DFT results

3C-SiC by r²SCAN (remark: doubtful: it includes the strain energy of another functional's geometry) -> E − E(Cm) -888.7 meV/atom
wurtzite SiGe (space group P63mc) by PET-OMat-S (machine-learned potential) -> E − E(Cm) 13.46 meV/atom